HSE06 on r2SCAN geometries run on In-Zn-O in the amorphous phase (In:Zn at. ratio 1:2), Zn atom (bonded to 4 O; 3.87 Å from the defect) at an O vacancy holding one H (charge +1; as H on metal; the missing O was bonded to 1 In and 3 Zn; nearest metals Zn at 1.9 Å, Zn at 1.9 Å, In at 2.4 Å, Zn at 2.8 Å and In at 3.0 Å) (remark: such values missed their lab check; a learned potential made the glass; includes a lasting rearrangement of the glass) finished: C_Q(⁶⁷Zn) = -21.4 MHz
r2SCAN run on Ga-Zn-O in the amorphous phase (Ga:Zn at. ratio 1:2), Zn atom (bonded to 4 O at 1.86 to 2.21 Å), sample 4, generated by quenching, no defect introduced (remark: such values missed their lab check; a learned potential made the glass) finished: C_Q(⁶⁷Zn) = 44.4 MHz, quadrupole asymmetry parameter η = 0.69
LAK on r2SCAN geometries run on non-crystalline In–Ga–Zn oxide with [In]:[Ga]:[Zn] = 1:3:6, Zn atom (bonded to 5 O; to 4 O without the defect; 3.43 Å from the defect) at an O vacancy with one H 4.0 Å away (charge -1; as H on metal; the missing O was bonded to 2 Ga and 2 Zn; the metals nearest to the vacant site are Ga at 1.3 Å, Zn at 1.8 Å, Zn at 2.0 Å, Zn at 3.1 Å and Ga at 3.6 Å) (remark: such values missed their lab check; a learned potential made the glass; metals trap two of the electrons, and in HSE06 such forms are almost never as stable as charge +1; includes a lasting rearrangement of the glass) finished: C_Q(⁶⁷Zn) = 18.0 MHz
LAK on r2SCAN geometries run on amorphous In-Zn oxide (In:Zn = 1:5), Zn atom (bonded to 4 O; to 5 O without the defect; 2.56 Å from the defect) at an O vacancy holding one H (charge +1; as H on metal; the missing O was bonded to 4 Zn; nearest metals Zn at 1.9 Å, Zn at 1.9 Å, Zn at 2.1 Å, Zn at 2.6 Å and Zn at 3.2 Å) (remark: such values missed their lab check; a learned potential made the glass) finished: C_Q(⁶⁷Zn) = 40.5 MHz
HSE06 on r2SCAN geometries run on In-Zn-O in the amorphous phase (In:Zn at. ratio 1:3), Zn atom (bonded to 4 O; 3.42 Å from the defect) at an O vacancy with one H 2.4 Å away (charge -1; as H on metal; the missing O was bonded to 1 In and 3 Zn; the metals nearest to the vacant site are In at 1.7 Å, Zn at 1.8 Å, Zn at 2.0 Å, Zn at 2.3 Å and In at 3.3 Å) (remark: such values missed their lab check; a learned potential made the glass; it may ionize in a larger cell; metals trap two of the electrons, and in HSE06 such forms are almost never as stable as charge +1; the sign means little, as η is near 1) finished: C_Q(⁶⁷Zn) = -10.2 MHz
HSE06 on r2SCAN geometries run on Ga-Zn-O in the amorphous phase (Ga:Zn at. ratio 5:1), Zn atom (bonded to 4 O at 1.91 to 2.11 Å), sample 7, generated by quenching, no defect introduced (remark: such values missed their lab check; a learned potential made the glass) finished: C_Q(⁶⁷Zn) = -27.0 MHz
HSE06 on r2SCAN geometries run on Ga-Zn-O in the amorphous phase (Ga:Zn at. ratio 1:1), Zn atom (neighbours O at 1.89, 1.92, 2.06 and 2.48 Å; nearest metal Ga at 2.90 Å; 3.07 Å from the defect) at an O vacancy (charge +2; the missing O was bonded to 1 Ga and 3 Zn; nearest metals Ga at 2.2 Å, Zn at 2.7 Å, Zn at 2.8 Å, Zn at 2.8 Å and Zn at 3.1 Å) (remark: such values missed their lab check; a learned potential made the glass; includes a lasting rearrangement of the glass) finished: C_Q(⁶⁷Zn) = 34.9 MHz, quadrupole asymmetry parameter η = 0.89
HSE06 on r2SCAN geometries run on non-crystalline In–Ga–Zn oxide with [In]:[Ga]:[Zn] = 1:3:2, Zn atom (bonded to 5 O at 1.94 to 2.35 Å), sample 6, generated by quenching, no defect introduced (remark: such values missed their lab check; a learned potential made the glass) finished: C_Q(⁶⁷Zn) = -9.3 MHz
r2SCAN run on non-crystalline In–Ga–Zn oxide with [In]:[Ga]:[Zn] = 1:2:1, Zn atom (bonded to 4 O at 1.96 to 2.12 Å), sample 8, generated by quenching, no defect introduced (remark: such values missed their lab check; a learned potential made the glass) finished: C_Q(⁶⁷Zn) = -20.8 MHz, quadrupole asymmetry parameter η = 0.76
r2SCAN run on non-crystalline In–Ga–Zn oxide with [In]:[Ga]:[Zn] = 1:1:2, Zn atom (bonded to 4 O; 3.59 Å from the defect) at an O vacancy (charge 0; the missing O was bonded to 1 In, 1 Ga and 2 Zn; nearest metals Zn at 1.8 Å, In at 1.9 Å, Zn at 1.9 Å, Ga at 2.5 Å and Zn at 3.4 Å) (remark: such values missed their lab check; a learned potential made the glass) finished: C_Q(⁶⁷Zn) = 19.4 MHz, quadrupole asymmetry parameter η = 0.49
r2SCAN run on non-crystalline In–Ga–Zn oxide with [In]:[Ga]:[Zn] = 2:1:1, Zn atom (bonded to 4 O; to 5 O without the defect; 3.19 Å from the defect) at interstitial H (charge -1; as H on metal; nearest metals In at 1.8 Å, In at 1.9 Å, Zn at 2.7 Å, Zn at 3.0 Å and In at 3.2 Å) (remark: such values missed their lab check; a learned potential made the glass; usually not the lowest form at this charge) finished: C_Q(⁶⁷Zn) = 30.2 MHz, quadrupole asymmetry parameter η = 0.69
r2SCAN run on In-Zn-O in the amorphous phase (In:Zn at. ratio 1:1), Zn atom (bonded to 4 O; 2.16 Å from the defect) at an O vacancy (charge +2; the missing O was bonded to 1 In and 3 Zn; nearest metals In at 1.9 Å, Zn at 2.2 Å, Zn at 2.6 Å, Zn at 3.0 Å and Zn at 3.3 Å) (remark: such values missed their lab check; a learned potential made the glass; includes a lasting rearrangement of the glass) finished: C_Q(⁶⁷Zn) = -25.3 MHz, quadrupole asymmetry parameter η = 0.70